| Crystal | Symmetry | Method | Result | experimental value |
|---|---|---|---|---|
| Mn4N3Sc3V2 | I4/mmm, tetragonal | r²SCAN | density 5.32 g cm⁻³; ΔE vs. competing phases 89 meV per atom; energy of cohesion 5.13 eV per atom; total density of states (TDOS) at EF 0.28 per eV per atom | - |
| Hf5O9S | P21/c | r²SCAN | density 10.20 g cm⁻³; ΔE vs. competing phases 36 meV per atom; energy of cohesion 7.59 eV per atom | - |
| Bi4Mn4Ni | P-1, triclinic | r²SCAN | density 9.17 g cm⁻³; ΔE vs. competing phases 105 meV per atom; energy of cohesion 2.96 eV per atom; total density of states (TDOS) at EF 0.40 per eV per atom | - |
| Nb3SiSe6 | Pnma | r2SCAN+rVV10 | density 5.97 g cm⁻³; ΔE vs. competing phases -14 meV per atom; energy of cohesion 5.08 eV per atom; total density of states (TDOS) at EF 0.33 per eV per atom | - |
| O4VZn2 | Imma, orthorhombic | r2SCAN+U | density 5.52 g cm⁻³; ΔE vs. competing phases 20 meV per atom | O4VZn2 (Fd-3m): density 5200 kg/m³, or 5.2 g/cm³ |
| Mo3Ir | Pm-3n | PBEsol | density 13.23 g cm⁻³; ΔE vs. competing phases 71 meV per atom; total density of states (TDOS) at EF 1.22 per eV per atom | - |
| ordered Ba0.5Sr0.5O2 | C2/m, monoclinic | r²SCAN | density 5.10 g cm⁻³; energy of cohesion 4.60 eV per atom | - |
| Li3In3SiTe4Se4 | P-4 | r2SCAN+rVV10 | density 4.58 g cm⁻³; ΔE vs. competing phases 13 meV per atom; energy of cohesion 3.33 eV per atom | - |